compound, symmetry, theory, result
CaZn₃Ga₂, "Immm, no. 71", DFT-r2SCAN, reflectivity at 450 nm 68 %; reflectivity at 550 nm 66 %; reflectivity at 633 nm 64 %; reflectivity at 650 nm 64 %
EuBiW₂O₉, "Pnma, no. 62", DFT-r2SCAN, "electron occupation of the 6p subshell per bismuth atom 1.3; bismuth 6p band centre (filled states only, valence band top at zero) -3.00 eV; electron occupation of the 5d subshell per tungsten atom 3.1; tungsten 5d band centre (filled states only, valence band top at zero) -4.28 eV; electron occupation of the 2p subshell per oxygen atom 4.8; oxygen 2p band centre (filled states only, valence band top at zero) -2.56 eV"
CrSbS₄, "C2/m, no. 12", r2SCAN+rVV10, mdh* 2.7 mₑ; effective DOS Nv (T = 300 K) 1.1e+20 cm^-3; spacing between the uppermost valence band and the next one of like spin 0.04 eV
CuCdRhF₆, "P4₂nm, no. 102", DFT-r2SCAN, calculated lowest direct bandgap 0.70 eV
beta-BiF₃, -, DFT-r2SCAN, mean atoms-in-molecules (AIM) basin volume for Bi 15.7 Å3; mean atoms-in-molecules (AIM) basin volume for F 12.4 Å3
Sn(NH₂)₂F₂, "C2/m, no. 12", r2SCAN+rVV10, electric field gradient Vzz at Sn 14.2 ×10²¹ V/m²; asymmetry parameter of the electric field gradient at Sn 0.22; electric field gradient Vzz at N 2.68 ×10²¹ V/m²; asymmetry parameter of the electric field gradient at N 0.84; magnitude of e²qQ/h at the N site 1.32 MHz; maximum nitrogen nuclear quadrupole resonance (NQR) frequency 1.27 MHz
ZrZnSb₂, "P4/mmm, no. 123", DFT-HSE06, calculated band gap with SOC 0.00 eV
Li₃Pa₂PuSe₆, "C2/m, no. 12", DFT-r2SCAN, electron effective mass m* 2.30 mₑ
CoRhPd2As2, P-4m2, DFT-r2SCAN, electron occupation of the 4s subshell per arsenic atom 1.6; As 4s-band center vs. EF (occupied states) -12.49 eV; electron occupation of the 4p subshell per arsenic atom 3.5; As 4p-band center vs. EF (occupied states) -5.18 eV
La₄MgIn₂, "R3̄m, no. 166", DFT-r2SCAN, maximum sphere-projected spin moment 0.27 Bohr magnetons
SnCl4, P21/c, r2SCAN+rVV10, atomic volume 29.8 Å³ per atom
Cs₄SiS₄, "P4₂/nmc, no. 137", r2SCAN+rVV10, DOS effective mass md* of the conduction band 1.0 mₑ; effective DOS Nc (T = 300 K) 2.6e+19 cm^-3; ΔE to next CB 0.08 eV; effective mass of a hole (m*h) 2.3 mₑ; mdh* 6.3 mₑ; effective DOS Nv (T = 300 K) 3.9e+20 cm^-3
Ru2HfSi, Fm-3m, DFT-r2SCAN, DOS effective mass md* of the conduction band 3.4 mₑ; effective DOS Nc (T = 300 K) 1.6e+20 cm^-3; ΔE to next CB 0.00 eV; effective mass of a hole (m*h) 0.15 mₑ; mdh* 0.38 mₑ; effective DOS Nv (T = 300 K) 5.9e+18 cm^-3
WFe₂Ir, "I4̄m2, no. 119", DFT-r2SCAN, W atomic magnetic moment μ(W) -0.47 Bohr magnetons; Ir atomic magnetic moment μ(Ir) 0.06 Bohr magnetons
BeSnP2, I-42d, GW (G₀W₀@r2SCAN), calculated VBM–CBM gap 1.82 eV
Y₂Se₂S, "Immm, no. 71", r2SCAN+rVV10, B/G 1.79; vl 4.46 km s⁻¹; S-wave velocity VS 2.52 km s⁻¹; average speed of sound 2.80 km s⁻¹; ΘD 277 K; minimum lattice contribution to the thermal conductivity 0.58 W m-1 K-1